RPBE gives Mo substituting for Sc at the Σ5 (310)[001] symmetric tilt grain boundary in L12 Al3Sc (boundary loaded with 0.95 solute atoms per nm²) (remark: not checked against measurements) a segregation energy from the same sort of site in bulk Al3Sc (negative if bound) at the most stable site of -0.67 eV.